vdW-DF-cx predicts that Hf2CuGa3 [Cm] has a ρ of 10.76 g/cm^3, a ΔE vs. competing phases of 6 meV per atom and a D(EF) of 0.36 per eV per atom.
r²SCAN predicts that orthorhombic Co7Ni2 [Cmcm, #63] has an average volume per atom of 10.6 Å3/atom.